DFT results

1. PtS in No. 131, -2.25% strain along [001], no Poisson relaxation: GGA-PBEsol mean distance to the nearest neighbour 2.282 Å, shortest distance from Pt to its first shell of neighbours 2.282 Å, longest distance from Pt to its first shell of neighbours 2.282 Å
2. O3-NaCoO2 in R-3m, +1% biaxial strain in the (0001) plane, other dimensions held: r²SCAN mean distance to the nearest neighbour 2.039 Å, shortest distance from O to its first shell of neighbours 1.946 Å, longest distance from O to its first shell of neighbours 1.946 Å